Computed values

With PBEsol, we obtain for LiI (space group Fm-3m) a computed band gap of 4.30 eV. In the lab, it shows a band gap of 6.0 eV. With PET-OMAD-S (machine-learned potential), we obtain for GaZn4AuOs2 (space group R-3m, No. 166) a lowest optical phonon at the zone centre (negative if imaginary) of 47.51 cm⁻¹.